DFT results

According to r2SCAN+rVV10, AlN:Ca,Ge (25 and 25 cat%, respectively), layered hexagonal structure with the layers fixed flat (σ = 0, single SQS configuration, Al24Ca12Ge12N48) (remark: not checked against measurements) has an energy difference from the wurtzite phase, E − E_wurtzite of 297.2 meV per formula unit.
According to DFT-LDA, ZnO in the NaCl (B1) structure containing 25% sodium and 25% indium on the metal sites (σ = 0, single SQS configuration, Zn24Na12In12O48) (remark: the same calculation in r2SCAN+rVV10 missed its lab check) has an energy difference from the wurtzite phase, E − E_wurtzite of -106.1 meV per formula unit.
According to r2SCAN+rVV10, zb-GaN:Li,Hf with Li on 4.17% and Hf on 8.33% of cation sites (σ = 0, single SQS configuration, Ga42Hf4Li2N48) (remark: not checked against measurements) has an energy difference from the wurtzite phase, E − E_wurtzite of 49.5 meV per formula unit.
At the HSE06 on r2SCAN+rVV10 geometries level, layered hexagonal (held flat) GaN with Zn on 25% of the cation sites and Sn on 25% of the cation sites (stress-free, one quasi-random Ga24Zn12Sn12N48 cell) (remark: not checked against measurements) shows an energy difference from the wurtzite phase, E − E_wurtzite of 354.5 meV per formula unit.
At the DFT (PBEsol) level, AlN in the NaCl (B1) structure containing 16.7% boron and 16.7% lutetium on the metal sites (σ = 0, single SQS configuration, Al32B8Lu8N48) (remark: the same calculation in r2SCAN+rVV10 missed its lab check) shows an energy difference from the wurtzite phase, E − E_wurtzite of 261.8 meV per formula unit.
At the r2SCAN+rVV10 level, AlN in the NaCl (B1) structure containing 25% magnesium and 25% hafnium on the metal sites (σ = 0, single SQS configuration, Al24Mg12Hf12N48) (remark: this method missed its lab check) shows an energy difference from the wurtzite phase, E − E_wurtzite of -44.4 meV per formula unit.
According to DFT-LDA, yttrium-doped rocksalt ZnO, dopant site fraction 12.5%, compensating cation-vacancy site fraction 6.25% (σ = 0, single SQS configuration, Zn39Y6O48) (remark: the same calculation in r2SCAN+rVV10 missed its lab check) has an energy difference from the wurtzite phase, E − E_wurtzite of 84.7 meV per formula unit.
At the HSE06 on r2SCAN+rVV10 geometries level, rock salt Al0.67Sc0.33N with Mg on 4.17% of the cation sites and Ti on 4.17% of the cation sites (stress-free, one quasi-random Al28Sc16Ti2Mg2N48 cell) (remark: the same calculation in r2SCAN+rVV10 missed its lab check) shows an energy difference from the wurtzite phase, E − E_wurtzite of 71.0 meV per formula unit.
According to DFT (PBEsol), GaN in the NaCl (B1) structure containing 4.17% beryllium and 4.17% titanium on the metal sites (σ = 0, single SQS configuration, Ga44Be2Ti2N48) (remark: the same calculation in r2SCAN+rVV10 missed its lab check) has an energy difference from the wurtzite phase, E − E_wurtzite of 790.6 meV per formula unit.